DFT results

| crystal | system | functional | remark | electron affinity [eV] |
|---|---|---|---|---|
| WMoTe4 | sheet, -0.8% biaxial strain in its plane | PW91 | - | 3.70 |
| Sb2O2ClBr | 2D form, +2.4% in-plane uniaxial strain perpendicular to the shortest lattice vector | DFT (LDA) | - | 5.55 |
| Ta2NiO5 | 2D form | DFT-PBEsol | - | 5.47 |
| GeBiSbTe4 | 2D form | hybrid DFT (HSE06) | - | 4.13 |
| GST124 | 2D form | DFT (r2SCAN) | doubtful | 4.60 |
| InGaS2 | 2D form, both in-plane lattice constants changed by -1.5% | DFT (r2SCAN) | doubtful | 4.22 |
| BiIn3Se3Te3 | 2D form | HSE06@PBE | doubtful | 5.18 |
| molybdenum ditelluride | 2D form | HSE06@PBE | - | 3.29 |